Calculated properties

## solid Co(tBu-amd)2, molecular crystal, space group Aea2, 2 formula units per primitive cell
rev-vdW-DF2 results
density: 1.166 g cm⁻³
shortest lattice parameter: 11.380 Å
intermediate unit cell dimension: 13.498 Å
maximum lattice parameter, max(a, b, c): 14.742 Å
lowest optical phonon frequency at Γ: 36 cm-1

## wurtzite Al0.83Sc0.17N doped with 8.33% Y on the cation sites, fully relaxed, single Al36Sc8Y4N48 SQS
r²SCAN+rVV10 results
density: 3.556 g cm⁻³
effective frequency of polar phonons polarised perpendicular to c: 608 cm-1
effective polar phonon frequency (∥ c): 506 cm-1

## cubic hafnium mononitride [#225], randomly placed Si atoms on Hf sites, 12% of Hf sites, equivalent to 5.8 per 100 total lattice sites
GGA-PBEsol results
density: 13.1 g cm⁻³
volume dilatation referred to a perfect lattice of as many sites (uncertain by no less than 0.5 percentage points): -1.7 %

## solid Ru(C16H36Si4)(CO)3 (C16H36Si4 has SMILES C[Si](C)(C)C1=C([Si](C)(C)C)C([Si](C)(C)C)=C1[Si](C)(C)C), molecular solid, P21/c, 4 f.u. per primitive cell
rev-vdW-DF2 results
density: 1.355 g cm⁻³
length of the unique-axis lattice vector: 16.027 Å

## cubic CaAl2 [#227], randomly placed Al atoms on Ca sites, 18% of Ca sites, equivalent to 5.9 per 100 total lattice sites
GGA-PBEsol results
density: 2.50 g cm⁻³
volume dilatation referred to a perfect lattice of as many sites (uncertain by no less than 0.5 percentage points): -2.7 %

## tetragonal (P42/nmc) Hf0.5Zr0.5O2:Gd,F with Gd at a cation-site fraction of 3.12% and F at an anion-site fraction of 1.56%, fully relaxed, single Zr16Hf15GdO63F SQS
r²SCAN+rVV10 results
density: 8.235 g cm⁻³
effective frequency of the polar phonons: 167 cm-1

## Pca2₁ HfO2 with 3.12% Ba on cation sites, compensated by vacancies on 1.56% of O sites, (001) growth plane, 0% biaxial strain, disorder represented by a single quasi-random Hf31BaO63 supercell
r²SCAN+rVV10 results
density: 10.369 g cm⁻³
effective frequency of the polar phonons: 304 cm-1

## tetragonal (P42/nmc) Hf0.5Zr0.5O2:Mn with Mn at a cation-site fraction of 3.12% and compensating V_O at an O-site fraction of 1.56%, fully relaxed, single Zr16Hf15MnO63 SQS
r²SCAN+rVV10 results
density: 8.120 g cm⁻³
effective frequency of the polar phonons: 176 cm-1

## calcium-doped HfO2, monoclinic P21/c polymorph, 3.12% cation-site substitution, 1.56% of O sites vacant as compensation, epitaxially strained to the (111) plane of the polar phase at +1% biaxial strain, in its own lowest-energy orientation, single Hf31CaO63 SQS
r²SCAN+rVV10 results
density: 10.382 g cm⁻³
effective frequency of the polar phonons: 340 cm-1

## Al,W-codoped polar orthorhombic Hf0.5Zr0.5O2 (Pca2₁) with 12.5% Al and 6.25% W on the cation sites, fully relaxed, single Hf13Zr13Al4W2O64 SQS
r²SCAN+rVV10 results
density: 7.854 g cm⁻³
effective frequency of the polar phonons: 281 cm-1

## Al [Fm-3m], randomly placed interstitial O atoms, 12.0 per 100 lattice sites
GGA-PBEsol results
density: 2.80 g cm⁻³
volume dilatation referred to a perfect lattice of as many sites (uncertain by no less than 0.5 percentage points): 5.6 %

## polar orthorhombic (Pca21) ZrO2 with In on 6.25% of the cation sites and compensating vacancies on 1.56% of the O sites, (111) film at 0% biaxial strain, one quasi-random Zr30In2O63 cell
r²SCAN+rVV10 results
density: 6.053 g cm⁻³
effective frequency of the polar phonons: 302 cm-1